Computed values

Task: estimate the GGA-PBE result for Ge substituting for Ga (6-fold site) in Mg2Ga3AlO8 [Imm2] (1 in 6) (remark: doubtful: it includes the strain energy of another functional's geometry).
Answer: substitution energy E_sub 2.3 eV